According to DFT-HSE06, SnNaAs (space group P3m1, No. 156) has an elastic modulus C13 of 11.63 GPa, an elastic modulus C33 of 40.72 GPa, an elastic modulus C44 of 8.03 GPa, an isotropic Poisson ratio (VRH) of 0.270, a polycrystalline longitudinal sound velocity of 3.408 km s⁻¹ and an isotropic aggregate VS of 1.913 km s⁻¹.
According to DFT-PBEsol, Ba2GeAl (space group R3m, No. 160) has an elastic modulus C13 of 5.84 GPa, an elastic modulus C33 of 27.82 GPa, an elastic modulus C44 of 3.98 GPa, a polarization-averaged intraband plasma energy of 2.832 eV, a free-carrier plasma energy in the ab plane of 3.117 eV and a bare c-axis plasma frequency ωp,c of 2.150 eV.
At the DFT-PBEsol level, Y2PdGa (space group P4/mmm) shows an elastic modulus C13 of 68.92 GPa, an elastic modulus C33 of 103.1 GPa, an elastic modulus C44 of 39.28 GPa, a polarization-averaged intraband plasma energy of 3.736 eV, a free-carrier plasma energy in the ab plane of 3.779 eV and a bare c-axis plasma frequency ωp,c of 3.649 eV.
According to rVV10, In2Ga2S3Se (space group R3m) has an elastic modulus C13 of 14.20 GPa, an elastic modulus C33 of 42.17 GPa, an elastic modulus C44 of 9.10 GPa and an isotropic Poisson ratio (VRH) of 0.282.
At the DFT-PBEsol level, InNi2Fe2 (space group R-3m, No. 166) shows an elastic modulus C13 of 111.1 GPa, an elastic modulus C33 of 236.9 GPa, an elastic modulus C44 of 45.61 GPa, a largest local magnetic moment (spin contribution) of 2.622 μB, an isotropic Poisson ratio (VRH) of 0.392 and a polycrystalline longitudinal sound velocity of 4.926 km s⁻¹.
At the DFT-PBEsol level, In2Ga3AlP6 (space group P3m1) shows an elastic modulus C13 of 38.18 GPa, an elastic modulus C33 of 168.4 GPa, an elastic modulus C44 of 34.00 GPa, an isotropic Poisson ratio (VRH) of 0.270, an empirically predicted hardness HV of 6.333 GPa and a polycrystalline longitudinal sound velocity of 5.682 km s⁻¹.
According to DFT-HSE06, InAgHf2 (space group P4/mmm, No. 123) has an elastic modulus C13 of 91.22 GPa, an elastic modulus C33 of 143.7 GPa, an elastic modulus C44 of 67.09 GPa, an isotropic Poisson ratio (VRH) of 0.325, a polycrystalline longitudinal sound velocity of 3.769 km s⁻¹ and an isotropic aggregate VS of 1.921 km s⁻¹.
According to DFT-PBEsol, PdYGe2 (space group R-3m, No. 166) has an elastic modulus C13 of 72.63 GPa, an elastic modulus C33 of 126.4 GPa, an elastic modulus C44 of 51.70 GPa, a polarization-averaged intraband plasma energy of 4.582 eV, a free-carrier plasma energy in the ab plane of 4.433 eV and a bare c-axis plasma frequency ωp,c of 4.866 eV.
According to DFT-PBEsol, SnAgP (space group R3m, No. 160) has an elastic modulus C13 of 28.00 GPa, an elastic modulus C33 of 210.6 GPa, an elastic modulus C44 of 4.60 GPa and an isotropic Poisson ratio (VRH) of 0.345.
According to DFT-PBEsol, GaB2N2P (space group I-4m2, No. 119) has an elastic modulus C13 of 135.6 GPa, an elastic modulus C33 of 415.0 GPa, an elastic modulus C44 of 196.9 GPa, an isotropic Poisson ratio (VRH) of 0.194, an empirically predicted hardness HV of 24.86 GPa and a polycrystalline longitudinal sound velocity of 9.974 km s⁻¹.
According to GAM, Al4PAs2Sb (space group P-42m, No. 111) has an elastic modulus C13 of 41.33 GPa, an elastic modulus C33 of 99.57 GPa, an elastic modulus C44 of 50.81 GPa, an isotropic Poisson ratio (VRH) of 0.227, an empirically predicted hardness HV of 6.130 GPa and a polycrystalline longitudinal sound velocity of 5.757 km s⁻¹.
At the DFT-PBEsol level, Mg5OSe4 (space group I-4m2, No. 119) shows an elastic modulus C13 of 41.00 GPa, an elastic modulus C33 of 71.18 GPa, an elastic modulus C44 of 18.19 GPa, an isotropic Poisson ratio (VRH) of 0.330, a polycrystalline longitudinal sound velocity of 4.986 km s⁻¹ and an isotropic aggregate VS of 2.510 km s⁻¹.